Computed values

GeSe1.25S0.75 (space group I-42d), random alloy; r2SCAN+rVV10; mean separation between nearest-neighbor germanium and selenium atoms: 2.36 Å; mean separation between nearest-neighbor germanium and sulfur atoms: 2.24 Å
LaGdO3 (space group Ia-3), random mixed crystal; DFT-r2SCAN; mean separation between nearest-neighbor lanthanum and oxygen atoms: 2.43 Å; mean separation between nearest-neighbor gadolinium and oxygen atoms: 2.34 Å
CdSe0.25Te0.75 (space group P63mc), random mixed crystal; r2SCAN+rVV10; mean separation between nearest-neighbor cadmium and selenium atoms: 2.67 Å; mean separation between nearest-neighbor cadmium and tellurium atoms: 2.82 Å
Pd0.254Rh0.746 (space group Fm-3m), random mixed crystal; DFT-r2SCAN; average Pd–Pd nearest-neighbor distance: 2.72 Å; mean separation between nearest-neighbor palladium and rhodium atoms: 2.72 Å; average Rh–Rh nearest-neighbor distance: 2.69 Å
Sr0.65Ba0.35WO4 (space group I41/a), random mixed crystal; DFT-r2SCAN; mean separation between nearest-neighbor strontium and oxygen atoms: 2.62 Å; mean separation between nearest-neighbor barium and oxygen atoms: 2.73 Å
Nb0.5Mo0.5Pt (space group Pmma), random mixed crystal; DFT-r2SCAN; average Nb–Nb nearest-neighbor distance: 2.86 Å; mean separation between nearest-neighbor niobium and molybdenum atoms: 2.79 Å; mean separation between nearest-neighbor niobium and platinum atoms: 2.82 Å; average Mo–Mo nearest-neighbor distance: 2.76 Å; mean separation between nearest-neighbor molybdenum and platinum atoms: 2.81 Å
Cd0.5Zn0.5SnAs2 (space group I-42d), random mixed crystal; r2SCAN+rVV10; mean separation between nearest-neighbor cadmium and arsenic atoms: 2.63 Å; mean separation between nearest-neighbor zinc and arsenic atoms: 2.47 Å
Lu0.25Gd0.75TaO4 (space group P2/c), random mixed crystal; DFT-r2SCAN; mean separation between nearest-neighbor lutetium and oxygen atoms: 2.35 Å; mean separation between nearest-neighbor gadolinium and oxygen atoms: 2.40 Å
Ba3Bi0.75Sb0.25N (space group P63/mmc), random alloy; r2SCAN+rVV10; mean separation between nearest-neighbor barium and bismuth atoms: 3.92 Å; mean separation between nearest-neighbor barium and antimony atoms: 3.91 Å
La2Sn0.5Zr1.5O7 (space group Fd-3m), random mixed crystal; DFT-r2SCAN; mean separation between nearest-neighbor tin and oxygen atoms: 2.08 Å; mean separation between nearest-neighbor zirconium and oxygen atoms: 2.11 Å
GaP0.25As0.75 (space group P63mc), random mixed crystal; DFT-r2SCAN; mean separation between nearest-neighbor gallium and phosphorus atoms: 2.38 Å; mean separation between nearest-neighbor gallium and arsenic atoms: 2.45 Å
La3Ir0.375Nb0.625O7 (space group Cmcm), random mixed crystal; DFT-r2SCAN; mean separation between nearest-neighbor iridium and oxygen atoms: 1.98 Å; mean separation between nearest-neighbor niobium and oxygen atoms: 2.00 Å
Bi12Ge0.667Sn0.333O20 (space group I23), random mixed crystal; DFT-r2SCAN; mean separation between nearest-neighbor germanium and oxygen atoms: 1.77 Å; mean separation between nearest-neighbor tin and oxygen atoms: 1.96 Å
SrMo0.25Fe0.75O3 (space group P4/mmm), random mixed crystal; r2SCAN+U; mean separation between nearest-neighbor molybdenum and oxygen atoms: 1.92 Å; mean separation between nearest-neighbor iron and oxygen atoms: 1.99 Å
Ni3Pt0.75Al0.25 (space group Pm-3m), random mixed crystal; DFT-r2SCAN; mean separation between nearest-neighbor nickel and platinum atoms: 2.56 Å; mean separation between nearest-neighbor nickel and aluminum atoms: 2.52 Å
Hf0.952Co0.048S2 (space group P-3m1), random alloy; r2SCAN+rVV10; mean separation between nearest-neighbor hafnium and sulfur atoms: 2.54 Å; mean separation between nearest-neighbor cobalt and sulfur atoms: 2.36 Å